Calculations on the reaction SiH(NMe2)3 → Si(NMe2)3* + H* (SiH(NMe2)3 = tris(dimethylamino)silane) on bare copper(111) (0.88 nm² cell) with optB88-vdW//r²SCAN+rVV10 (remark: r2SCAN+rVV10 missed its lab check on barriers) yield a transition-state energy relative to the adsorbed state of 0.27 eV and an apparent barrier (transition state vs. separated reactants) of -0.63 eV. Calculations on the reaction O-H* + B2H6 → O-BH2* + BH3* + H2 (with further changes of bonds) on amorphous SiO2 surface with an OH density of 4.1 nm⁻² (1.45 nm² cell) with rev-vdW-DF2//r²SCAN+rVV10 (remark: r2SCAN+rVV10 missed its lab check on barriers; one patch of a glass that a learned potential made; other bonds change too; the slab has a lower form) yield a transition-state energy relative to the adsorbed state of 0.92 eV and an apparent barrier (transition state vs. separated reactants) of 0.53 eV. Calculations on the reaction H* + H* → H2(g) (recombinative desorption) at two neighbouring top atoms (Ga-H and Ga-H) on H-covered GaN(0001), strained by +3.0% in its plane (H on three top atoms in four, 1.11 nm² cell) with RPBE//r²SCAN+rVV10 (remark: r2SCAN+rVV10 missed its lab check on barriers) yield an energy barrier of 2.23 eV and a backward barrier from the adsorbed products of 0.26 eV. Calculations on the reaction C4H9S* + H2O → BuSH + OH* at a full inhibitor layer of butanethiol (bound by BuSH + OH* → C4H9S* + H2O; 2.7 per nm²) on amorphous TiO2 surface with an OH density of 4.1 nm⁻² (1.46 nm² cell) with ωB97M-V//r²SCAN+rVV10 (remark: r2SCAN+rVV10 missed its lab check on layers' densities and losses; one patch of a glass that a learned potential made) yield a transition-state energy relative to the adsorbed state of 0.75 eV, an apparent barrier (transition state vs. separated reactants) of -0.08 eV, a reaction energy before product desorption, relative to the separated reactants of -0.82 eV, an overall energy change of reaction from isolated reactants to isolated products of 0.17 eV and a reaction energy for desorption of the gaseous product of 1.00 eV. Calculations on the reaction N-H* + Hf(OtBu)4 → N-Hf(OtBu)3* + tBuOH (Hf(OtBu)4 = tetrakis(tert-butoxo)hafnium) at a full inhibitor layer of acetic acid (bound by AcOH + NH2* → C2H3O2* + NH3; 4.3 per nm²), less one molecule per cell, on amorphous Si3N4 with surface densities of 4.3 NH2 and 4.3 NH per nm² (1.16 nm² cell) with rev-vdW-DF2//r²SCAN+rVV10 (remark: not checked against measurements; crowded by its periodic images; its edge-sharing tetrahedra may be unusually reactive; one patch of a glass that a learned potential made; the slab has a lower form) yield a transition-state energy relative to the adsorbed state of 2.29 eV. With PBE0-D3(BJ) on r²SCAN+rVV10 geometries, we obtain for the reaction Si-C + HBr → Si-Br + H-C of one molecule with one Si-C bond in a-SiCN:H (39 at.% H, Si36N22C28H54) (at the bond with the lowest transition state found) (remark: barely checked against measurements; the glass is a bond-switching model; probably about 0.2 eV too low, to judge by coupled cluster on molecules; the molecule may have easier ways to react) an energy barrier relative to the most stable pre-reaction complex at the bond of 0.33 eV. Calculations on the reaction Mg(C5H5)2(g) → MgC5H5* + C5H5* (dissociative adsorption; MgC5H5 goes to the P atom and C5H5 to the In atom) at two bonded surface atoms (bare In and bare P) on clean InP(110) (1.47 nm² cell) with rev-vdW-DF2//r²SCAN+rVV10 (remark: r2SCAN+rVV10 missed its lab check on barriers; a higher saddle may lie on the way; the saddle covers only part of the step; the saddle may be that of another motion) yield a forward reaction barrier from the adsorbed state of 0.91 eV, an apparent activation energy (TS relative to the separated reactants) of -0.12 eV, a reverse barrier (from the adsorbed state) of 0.78 eV and an energetic span of the reaction path (largest rise from any state to a later one) of 0.91 eV. With RPBE//r²SCAN+rVV10, we obtain for the etch step (*Ge)SiF3 + *Ge-F → *Ge + *Ge + SiF4(g) (SiF4 leaving, with a neighbour's F; once the site has reacted with 2 F2; Ge in place of three of the site's Si neighbours) on dimer-reconstructed Si(100)-(2×1) surface with each dimer atom capped by one F (1.18 nm² cell) (remark: r2SCAN+rVV10 missed its lab check on barriers) a reaction barrier of 0.45 eV and a backward barrier from the adsorbed product state of 1.67 eV. With HSE06-D3(BJ)//r²SCAN+rVV10, we obtain for the reaction SiH2* → SiH* + H* (decomposition of an adsorbed fragment; the group's H moves to a surface Si atom that is bonded to its site) bridging neighbouring atoms of two dimers in one row (Si and Si) on otherwise clean Si(001)-2×1, with one Ge atom in the nearest like top site that isn't bonded to the site (2.36 nm² cell) (remark: r2SCAN+rVV10 missed its lab check on barriers; the reference surface relaxed to a lower form) an energy barrier of 1.13 eV and a ΔE‡_rev of 0.90 eV. Calculations on the etch step Br2(g) → Br (on 1 Al) + Br (on 1 O) (Br2 breaking its Br-Br bond) on adsorbate-free (0001) surface of alpha-phase Al2O3 (1.37 nm² cell) with RPBE//r²SCAN+rVV10 (remark: not checked against measurements) yield a ΔE‡ relative to the adsorbed reactants of 0.62 eV, an E(TS) − E(separated reactants) of 0.34 eV and a reverse barrier (from the adsorbed state) of 0.47 eV. Calculations on the reaction Nb-O + H2O → Nb-OH + H-O of one molecule with one Nb-O bond in Nb2O5 glass (at one 2 Å bond picked as typical, with the attacked Nb bonded to 6 O, and the leaving O to 2 Nb at an angle of 163° to the bond) with rev-vdW-DF2 on r²SCAN+rVV10 geometries (remark: barely checked against measurements; a learned potential made the glass; other bonds change too; probably about 0.2 eV too low, to judge by coupled cluster on molecules; the search is unsure in glasses with a metal; includes the molecule's move from another atom, where it may react more easily; the attacked bond doesn't fully break) yield an energy barrier relative to the most stable pre-reaction complex at the bond of 1.28 eV. Calculations on the reaction O-H* + Ru(PhEt)(Et-chd) → O-Ru(PhEt)(Et-chd·H)* (Ru(PhEt)(Et-chd) = (1-ethyl-1,4-cyclohexadiene)(ethylbenzene)ruthenium) on amorphous Ta2O5 surface with an OH density of 4.7 nm⁻² (1.27 nm² cell) with HSE06-D3(BJ)//r²SCAN+rVV10 (remark: r2SCAN+rVV10 missed its lab check on barriers; a lower path may exist; a structure isn't fully relaxed; one patch of a glass that a learned potential made; the slab has a lower form) yield a transition-state energy relative to the adsorbed state of 0.67 eV and an apparent barrier (transition state vs. separated reactants) of -1.03 eV. With r²SCAN+rVV10, we obtain for the etch step (*Ge)3GeH + HBr(g) → (*Ge)3GeBr + H2(g) (HBr replacing H) on H-terminated Ge(111) (one H per surface Ge atom) (1.25 nm² cell) (remark: this method missed its lab check on barriers) a ΔE‡ relative to the adsorbed reactants of 1.01 eV, an E(TS) − E(separated reactants) of 0.87 eV, a backward barrier from the surface-bound products of 1.82 eV and an effective activation energy Ea,eff (largest rise from any state to any subsequent state, desorption included) of 1.01 eV. With optB88-vdW//r²SCAN+rVV10, we obtain for the reaction Ta(NMe2)5 → Ta(NMe2)4* + NMe2* (Ta(NMe2)5 = pentakis(dimethylamido)tantalum) on bare Mo(110) (1.12 nm² cell) (remark: r2SCAN+rVV10 missed its lab check on barriers; the adsorbed molecule has a nearly broken bond; the saddle covers only part of the step) a transition-state energy relative to the adsorbed state of 1.00 eV. Calculations on the reaction O-H* + O-AlMe2* → (O)2AlMe* + CH4 (later ligand exchange; following O-H* + AlMe3 → O-AlMe2* + CH4; the grafted Al is bonded to one O and one OH of the surface) on amorphous InGaZnO4 with 6.9 OH per nm² (1.16 nm² cell) with HSE06-D3(BJ)//r²SCAN+rVV10 (remark: r2SCAN+rVV10 missed its lab check on barriers; one patch of a glass that a learned potential made) yield an energy barrier of 1.06 eV and a backward barrier from the adsorbed products of 1.67 eV. With rev-vdW-DF2//r²SCAN+rVV10, we obtain for the reaction AlHMe2 → C2H6Al* + H* (by C-H scission, on the surface's metal atoms; AlHMe2 = hydridodimethylaluminium) on bare TiN(100) (1.16 nm² cell) (remark: r2SCAN+rVV10 missed its lab check on barriers) a transition-state energy relative to the adsorbed state of 1.84 eV and an apparent barrier (transition state vs. separated reactants) of -0.39 eV.